Computed values

We ran DFT-PBEsol on a thin film exposing the (112̄0) face of Ca₂N (dicalcium nitride) (ca. 7 Å thick, outermost calcium exchanged for magnesium) and found that its mean distance to the nearest neighbour is 2.083 Å, its height between the outermost atoms is 4.705 Å and its distance from a replaced site to the nearest atom of the rest of the film is 1.996 Å.
We ran DFT-PBEsol on the (112̄0) facet of trigonal PdAg₅Sn₂ intermetallic in P3m1 (7.7 Å thick layer) and found that its mean distance to the nearest neighbour is 2.735 Å, its distance between the film's outermost nuclei is 7.224 Å and its shortest distance between two atoms is 2.600 Å.
When the (010) facet of orthorhombic Rh₃Zn₂Al intermetallic in Cmmm (12.6 Å thick layer) is calculated with DFT (r2SCAN), the mean distance to the nearest neighbour is 2.556 Å, the distance between the film's outermost nuclei is 10.66 Å and the shortest distance between two atoms is 2.544 Å.
We ran DFT (r2SCAN) on the (101) surface of Sc2RuZn2 in I4/mmm (6.3 Å film) and found that its mean distance to the nearest neighbour is 2.571 Å, its distance between the film's outermost nuclei is 5.155 Å and its shortest distance between two atoms is 2.476 Å.
We ran DFT (r2SCAN) on hexagonal palladium tungsten phosphide PdWP₂ (112̄0) in P6₃/mmc (8.5 Å thick layer) and found that its mean distance to the nearest neighbour is 2.391 Å, its distance between the film's outermost nuclei is 7.049 Å and its shortest distance between two atoms is 2.350 Å.
We ran DFT (r2SCAN) on the (001) surface of Zr5S2 in C2/c (12.7 Å film) and found that its mean distance to the nearest neighbour is 2.604 Å, its distance between the film's outermost nuclei is 11.66 Å and its shortest distance between two atoms is 2.540 Å.
We ran hybrid DFT (HSE06) on the (110) surface of YTaO4 in I41md (4.9 Å film) and found that its mean distance to the nearest neighbour is 1.923 Å, its distance between the film's outermost nuclei is 4.745 Å and its shortest distance between two atoms is 1.816 Å.
We ran DFT-PBEsol on orthorhombic ruthenium iron silicide RuFeSi (100) in Cmcm (5.7 Å thick layer) and found that its mean distance to the nearest neighbour is 2.366 Å, its distance between the film's outermost nuclei is 4.027 Å and its shortest distance between two atoms is 2.324 Å.